Crystal	System	Theory	Remark	Result
gaseous B(O)Me	name: methyloxoboron	binary-encounter-Bethe (BEB) theory on G0W0 levels//ωB97X-D3(BJ)	not checked against measurements	total electron-impact ionization cross section at 15 eV 0.270 Å²; total electron-impact ionization cross section at 20 eV 1.56 Å²; total electron-impact ionization cross section at 30 eV 3.60 Å²; total electron-impact ionization cross section at 50 eV 5.46 Å²; total electron-impact ionization cross section at 70 eV 5.98 Å²; total electron-impact ionization cross section at 100 eV 5.98 Å²
gaseous CoOF2	name: difluorooxocobalt	binary-encounter-Bethe (BEB) theory on Hartree-Fock orbitals with an ωB97M-V threshold	not checked against measurements; its ionization threshold is unsure	total electron-impact ionization cross section at 15 eV 0.0265 Å²
gaseous CH4	name: methane	binary-encounter-Bethe (BEB) theory on G0W0 levels//ωB97X-D3(BJ)	not checked against measurements	total electron-impact ionization cross section at 15 eV 0.103 Å²; total electron-impact ionization cross section at 20 eV 0.987 Å²; total electron-impact ionization cross section at 30 eV 2.27 Å²; total electron-impact ionization cross section at 50 eV 3.31 Å²; total electron-impact ionization cross section at 70 eV 3.53 Å²; total electron-impact ionization cross section at 100 eV 3.43 Å²
gaseous Si2F6	name: hexafluorodisilane	binary-encounter-Bethe (BEB) theory on G0W0 levels//ωB97X-D3(BJ)	not checked against measurements	total electron-impact ionization cross section at 15 eV 0.0849 Å²; total electron-impact ionization cross section at 20 eV 1.12 Å²; total electron-impact ionization cross section at 30 eV 4.56 Å²; total electron-impact ionization cross section at 50 eV 8.39 Å²; total electron-impact ionization cross section at 70 eV 10.1 Å²; total electron-impact ionization cross section at 100 eV 10.9 Å²
gaseous GeF3Cl	name: chlorotrifluorogermane	binary-encounter-Bethe (BEB) theory on G0W0 levels//ωB97X-D3(BJ)	not checked against measurements	total electron-impact ionization cross section at 15 eV 0.187 Å²; total electron-impact ionization cross section at 20 eV 1.60 Å²; total electron-impact ionization cross section at 30 eV 4.45 Å²; total electron-impact ionization cross section at 50 eV 7.35 Å²; total electron-impact ionization cross section at 70 eV 8.40 Å²; total electron-impact ionization cross section at 100 eV 8.71 Å²
gaseous NbF3Cl2	name: dichlorotrifluoroniobium	binary-encounter-Bethe (BEB) theory on Hartree-Fock orbitals with an ωB97M-V threshold	not checked against measurements	total electron-impact ionization cross section at 15 eV 0.361 Å²
gaseous SOF2	name: thionyl fluoride	binary-encounter-Bethe (BEB) theory on G0W0 levels//ωB97X-D3(BJ)	not checked against measurements	total electron-impact ionization cross section at 15 eV 0.157 Å²; total electron-impact ionization cross section at 20 eV 0.985 Å²; total electron-impact ionization cross section at 30 eV 2.95 Å²; total electron-impact ionization cross section at 50 eV 5.11 Å²; total electron-impact ionization cross section at 70 eV 5.99 Å²; total electron-impact ionization cross section at 100 eV 6.36 Å²
gaseous PdF4	name: palladium tetrafluoride	binary-encounter-Bethe (BEB) theory on G0W0 levels//ωB97X-D3(BJ)	not checked against measurements	total electron-impact ionization cross section at 15 eV 0.0895 Å²; total electron-impact ionization cross section at 20 eV 1.48 Å²; total electron-impact ionization cross section at 30 eV 4.40 Å²; total electron-impact ionization cross section at 50 eV 7.51 Å²; total electron-impact ionization cross section at 70 eV 8.83 Å²; total electron-impact ionization cross section at 100 eV 9.48 Å²
gaseous BH(OH)2	name: dihydroxyborane	binary-encounter-Bethe (BEB) theory on G0W0 levels//ωB97X-D3(BJ)	not checked against measurements	total electron-impact ionization cross section at 15 eV 0.314 Å²; total electron-impact ionization cross section at 20 eV 1.41 Å²; total electron-impact ionization cross section at 30 eV 3.32 Å²; total electron-impact ionization cross section at 50 eV 5.16 Å²; total electron-impact ionization cross section at 70 eV 5.77 Å²; total electron-impact ionization cross section at 100 eV 5.87 Å²
gaseous SiF3Cl	name: chlorotrifluorosilane	binary-encounter-Bethe (BEB) theory on G0W0 levels//ωB97X-D3(BJ)	not checked against measurements	total electron-impact ionization cross section at 15 eV 0.215 Å²; total electron-impact ionization cross section at 20 eV 1.44 Å²; total electron-impact ionization cross section at 30 eV 4.17 Å²; total electron-impact ionization cross section at 50 eV 6.98 Å²; total electron-impact ionization cross section at 70 eV 8.02 Å²; total electron-impact ionization cross section at 100 eV 8.34 Å²